First-principles data

r2SCAN gives Ag9 Ni1 Ta2 in P4/mmm (remark: doubtful) a magnetic moment of 0.4 μB per atom.
LDA predicts that Cd1 Mn1 Si1 in P4/nmm has a magnetic moment of 0.0 μB per atom.
BEEF-vdW predicts that Hf2 Mn1 Pt9 in P4/mmm has a magnetic moment of 0.4 μB per atom.
PBEsol predicts that Pb2 Rh2 U1 in I4/mmm has a magnetic moment of 0.0 μB per atom.
PBEsol gives ScMn5 in P6/mmm (on the lattice of ScCo5) a magnetic moment of 0.0 μB per atom.
PBEsol gives RbCrS2 in C2/c (on the lattice of RbCrSe2) a magnetic moment of 0.0 μB per atom.
SCAN gives BaNi4O8 in R-3m a magnetic moment of 0.2 μB per atom.
BLYP predicts that Co3 Mn5 Nb3 Zn1 in P3m1 has a magnetic moment of 0.1 μB per atom.
PBEsol predicts that Cr2 Ir1 O8 P1 in Cmmm has a magnetic moment of 0.3 μB per atom.
v2-sregTM gives Se1 V1 in P6<sub>3</sub>/mmc (remark: not the ground state) a magnetic moment of 1.4 μB per atom.
LDA gives F6 Nb1 Ti1 in Fm-3m (remark: doubtful) a magnetic moment of 0.4 μB per atom.
rev-vdW-DF2+SOC predicts that Cl6 Cr1 Cu2 in R3 has a magnetic moment of 0.2 μB per atom.
r2SCAN predicts that Cr1 Cs1 H6 Mg1 Rb1 in P3m1 (ferromagnetic (10-10) sheets with alternating magnetization) has a magnetic moment of 0.0 μB per atom.
HISS predicts that Cu4 Sc3 in I4/mmm ((001) in-plane biaxial strain of +1.6%) has a magnetic moment of 0.1 μB per atom.
LDA gives C<sub>6</sub>H<sub>18</sub>Cr<sub>2</sub>N<sub>12</sub> in R-3 a magnetic moment of 0.2 μB per atom.
PBEsol predicts that Ag1 Cu1 Ni12 Zn2 in Cmmm has a magnetic moment of 0.3 μB per atom.